First-principles data

Formula	Space group	Case	Functional	Remark	Result
orthorhombic Si₂N₂O	#36	sinoite-type, axes ordered c < b < a, [001] uniaxial tension, transverse and shear stresses relaxed	HSE06 on r²SCAN geometries	on a coarse k-mesh that may miss the band edges	band gap (at r2SCAN's highest stress) 3.46 eV
hexagonal GaN	#186	cleavage fracture along a (101̄0) sheet of O_i defects, wurtzite-type, O sheet concentration 1.51 nm⁻², i.e. 1 per 4 (1×1) cells of the plane, no net charge, interplanar gap of 1.84 Å at the cut, each half ending in Ga and N, O inside the crystal prior to cleavage	r²SCAN	on a k-mesh that may miss the band edges	theoretical band gap (with any defect levels) 2.10 eV
CdTe	F-43m	cleavage on the (100) plane, cut between atomic planes 1.64 Å apart, with Te outermost on one side and Cd on the other	r²SCAN	on a k-mesh that may miss the band edges	theoretical band gap (at a rigid opening of 0.15 Å) 1.10 eV; theoretical band gap (at a rigid opening of 0.3 Å) 1.00 eV; theoretical band gap (at a rigid opening of 0.45 Å) 0.86 eV; theoretical band gap (at a rigid opening of 0.6 Å) 0.67 eV; theoretical band gap (at a rigid opening of 0.8 Å) 0.39 eV; theoretical band gap (at a rigid opening of 1 Å) 0.00 eV
cubic BeSe	#216	under uniaxial tension along [111], all other stress components relaxed	r²SCAN	on a k-mesh that may miss the band edges	theoretical band gap (at 0% tensile strain) 3.13 eV; theoretical band gap (at 1% tensile strain) 3.11 eV; theoretical band gap (at 2.5% tensile strain) 3.08 eV; theoretical band gap (at 5% tensile strain) 3.03 eV; theoretical band gap (at 7.5% tensile strain) 2.98 eV; theoretical band gap (at 10% tensile strain) 2.96 eV
hexagonal MoS₂	#194	2H phase, sheared along [1̄21̄0] on (101̄0), remaining stresses zero	HSE06 on r²SCAN+rVV10 geometries	past the first instability in r2SCAN+rVV10; on a coarse k-mesh that may miss the band edges	band gap (at r2SCAN+rVV10's highest stress) 1.15 eV
cubic BeTe	#216	under uniaxial tension along [100], all other stress components relaxed	r²SCAN	on a k-mesh that may miss the band edges; past the first instability in r2SCAN	theoretical band gap (at 45% tensile strain) 0.00 eV; theoretical band gap (at 47.5% tensile strain) 0.00 eV; theoretical band gap (at 50% tensile strain) 0.00 eV; theoretical band gap (at 52.5% tensile strain) 0.00 eV
hexagonal Ge	#194	hexagonal-diamond structure, in tension along [0001], other stresses relaxed	r²SCAN	on a k-mesh that may miss the band edges	theoretical band gap (at 0% tensile strain) 0.08 eV; theoretical band gap (at 1% tensile strain) 0.09 eV; theoretical band gap (at 2.5% tensile strain) 0.00 eV; theoretical band gap (at 5% tensile strain) 0.00 eV; theoretical band gap (at 7.5% tensile strain) 0.00 eV; theoretical band gap (at 10% tensile strain) 0.00 eV
cubic GaSb	#216	under (111)[11̄0] shear, all other stress components relaxed	HSE06 on r²SCAN geometries	on a coarse k-mesh that may miss the band edges	band gap (at r2SCAN's highest stress) 0.00 eV